First-principles data

## IrIn₂O₆ (space group Pnnm, #58), (100) surface plane, 10.0 Å thick film
DFT-PBEsol results
average DOS within approximately ±0.2 eV of the Fermi level: 0.623 states/eV per atom

## BaNi3P2 (space group C2/m), (100) surface, 6.6 Å film
WC results
average DOS within approximately ±0.2 eV of the Fermi level: 0.629 states/eV per atom

## In₂CuAu₃Sn₃ (space group P3m1, #156)
N12 results
average DOS within approximately ±0.2 eV of the Fermi level: 0.340 states/eV per atom

## VGe₂ (space group P6₂22, #180), (112̄0) surface plane, 4.0 Å thick film
DFT-r2SCAN results
average DOS within approximately ±0.2 eV of the Fermi level: 0.637 states/eV per atom

## Ta2MoS5Se (space group Cm)
r2SCAN+rVV10 results
average DOS within approximately ±0.2 eV of the Fermi level: 0.578 states/eV per atom

## Zr3Ru2Si4 (space group C2/m)
DFT-HSE06 results
average DOS within approximately ±0.2 eV of the Fermi level: 0.341 states/eV per atom

## Ni₂InSn₂ (space group Pmmn, #59), (100) surface plane, 8.8 Å thick film
TM results
average DOS within approximately ±0.2 eV of the Fermi level: 0.460 states/eV per atom

## Ru3Pt5 (space group P4/mmm)
DFT-HSE06 results
average DOS within approximately ±0.2 eV of the Fermi level: 0.972 states/eV per atom

## LaYBi₂ (space group R3̄m, #166)
DFT-r2SCAN results
average DOS within approximately ±0.2 eV of the Fermi level: 0.105 states/eV per atom

## ZrInSn₂ (space group P4/mmm, #123)
LDA (VWN) results
average DOS within approximately ±0.2 eV of the Fermi level: 0.563 states/eV per atom
average electron speed at the Fermi level: 5.061 10⁵ m/s

## cubic Pt₃Al, (311) surface plane, 4.7 Å thick film
DFT-r2SCAN results
average DOS within approximately ±0.2 eV of the Fermi level: 0.564 states/eV per atom

## Ti₃Nb (space group Amm2, #38), (010) surface plane, 4.7 Å thick film
vdW-DF-cx results
average DOS within approximately ±0.2 eV of the Fermi level: 1.681 states/eV per atom